| compound | space group | system | method | result |
|---|---|---|---|---|
| Y3Au3Ag3Al2Ga | Imm2 | +3.6% uniaxial strain along [001] | MS-PBEl | density of electronic states g(E) within roughly 0.4 eV on either side of the Fermi level 0.366 states/eV per atom; strain energy per atom 4.129 meV/atom; tension-positive uniaxial stress 1.587 GPa |
| Cd2ZnTe3 | P3m1 | +0.5% biaxial strain in the (0001) plane | r²SCAN | lowest zone-center optical phonon frequency (negative if imaginary) 27.55 cm^-1 |